We ran HSE06 on Cu on Si's site in 4H-SiC in P63mc (on the hexagonal site of Si, net spin 1 μB at charge -2 and 0 μB at charge -3) (remark: such barriers missed their lab check, and real ones can be far lower) and found that its classical electron trapping barrier from configuration-coordinate potential energy curves, defect charge -2 before capture is 0.01 eV and its electron capture barrier from Marcus theory (initial charge state -2) is 0.01 eV.
When Si DB with N_2O backbonding near the Si4O5N2/Si(001) interface (1.9 Å into the amorphous Si4O5N2 from interface 1, total charge 0, reaction: Si-H + H2O → Si-OH + H2) is calculated with RPBE (remark: one path at one site in one model; not checked against measurements), the E_rel of the initial state (ref. charge-neutral passivated site alone and free H2O) is -0.01 eV, the transition-state energy relative to the isolated neutral passivated site and gas-phase H2O is 1.94 eV and the energy of the reaction end point, taking the isolated charge-neutral passivated site plus H2O(g) as zero is -0.41 eV.
We ran PBEsol on RhAl (CsCl prototype), Σ3 (111)[1-10] symmetric tilt grain boundary, Ti on Rh site (solute coverage of one atom per 0.61 nm²) (remark: not checked against measurements; the fracture surfaces are metastable) and found that its free-surface minus interface segregation energy per solute atom (Rice-Wang, negative = embrittling), with the solute at its as-cleaved surface site is -0.60 eV.
When perovskite SrTiO3 with 1 La for Sr and 1 Al for Ti in 4 formula units (lowest arrangement found, (001) film at +1% biaxial strain, space group P1, pseudocubic axes a ≤ b) is calculated with PBEsol (remark: the same calculation in r2SCAN+rVV10 missed its lab check; for one orientation of the dopants; the cell is polar, so this may be a frozen ferroelectric's response; r2SCAN+rVV10 missed a lab check of how strain shifts anatase's soft mode; omits the quantum motion that keeps real SrTiO3 non-polar), the ω_soft (E ∥ a) is 30 cm^-1, the frequency of the b-polarised soft phonon is 30 cm^-1, the soft-mode frequency ωs in the c direction is 155 cm^-1, the soft-mode dielectric strength normalised to the sum over all polar phonons (E ∥ a) is 0.15, the fractional soft-mode contribution to ε_ion along b is 0.50 and the soft-mode share of the c-axis lattice permittivity is 0.19.